## Zr8Ru2N5(10-10) in #164
r2SCAN meta-GGA results
surface energy: 1.71 J/m²

## WMoSe2S2(11-28) in #187
r2SCAN+rVV10 results
surface energy: 1.19 J/m²

## Ga16As15I in P3m1, (01-11) surface
r2SCAN meta-GGA results
surface energy: 0.63 J/m²

## Ag2BeSnSe4(102) in #82
r2SCAN+rVV10 results
surface energy: 0.56 J/m²

## AcTe3 in Cmcm, (010) surface
r2SCAN+rVV10 results
surface energy: 0.17 J/m²

## ZrVCu4(111) in #216
r2SCAN meta-GGA results
surface energy: 1.85 J/m²

## ordered Sn0.1Ge0.9(341) in #82
r2SCAN+rVV10 results
surface energy: 1.22 J/m²

## V3Ni9Cu3Zn(001) in #11, no spin
r2SCAN meta-GGA results
surface energy: 1.43 J/m²

## RhPdIn2(111) in #225
r2SCAN meta-GGA results
surface energy: 1.10 J/m²

## MgAl2Se4(101) in #82
r2SCAN+rVV10 results
remark: may be polar
surface energy: 0.68 J/m²

## A15 Mo3Al in Pm-3n, (211) surface
DFT (PBEsol) results
surface energy: 3.19 J/m²

## Ca5Sn2Te8(001) in #71
r2SCAN meta-GGA results
surface energy: 0.29 J/m²

## Mg3V7C8 in I4/m, (100) surface
r2SCAN meta-GGA results
surface energy: 1.82 J/m²

## Co2RuAl3(10-12) in #164, no spin
r2SCAN meta-GGA results
surface energy: 2.56 J/m²

## La3GaSe6(021) in #36
r2SCAN+rVV10 results
surface energy: 0.60 J/m²

## NbTeBr(401) in #12
r2SCAN+D4 results
surface energy: 0.20 J/m²

## ordered Bi2Te2.5S0.5(010) in #8
r2SCAN+rVV10 results
surface energy: 0.57 J/m²

## CaHgMo2O8(100) in #82
r2SCAN meta-GGA results
surface energy: 0.80 J/m²

## Ni2Pt3(001) in #139
r2SCAN meta-GGA results
surface energy: 1.79 J/m²

## MnTa3S6(0001) in #193
r2SCAN+rVV10 results
surface energy: 0.80 J/m²

## Ca2RhH6(210) in #225
r2SCAN meta-GGA results
surface energy: 0.76 J/m²

## Ti2Ir2SnTe(100) in #122
r2SCAN meta-GGA results
remark: may be polar
surface energy: 1.92 J/m²

## KPt4Ge12(110) in #204
r2SCAN meta-GGA results
surface energy: 0.88 J/m²

## K3BiTe3(201) in #198
r2SCAN+rVV10 results
surface energy: 0.36 J/m²

## ZrInAl2(101) in #139
r2SCAN meta-GGA results
surface energy: 1.35 J/m²

## TaMo5N9 in Cm, (023) surface
r2SCAN meta-GGA results
surface energy: 2.02 J/m²

## Ti2IrBe(221) in #225
r2SCAN meta-GGA results
surface energy: 2.01 J/m²

## Ca2AgReO6(011) in #14
r2SCAN meta-GGA results
surface energy: 0.76 J/m²

## CaMgTe2(10-14) in #166
r2SCAN+rVV10 results
surface energy: 0.42 J/m²

## ThB4O8(111) in #15
r2SCAN meta-GGA results
surface energy: 1.00 J/m²

## MgHf3N4 in P63/mmc, (0001) surface
r2SCAN meta-GGA results
surface energy: 2.10 J/m²

## Ca2ScGaO5(001) in #62
r2SCAN meta-GGA results
surface energy: 1.25 J/m²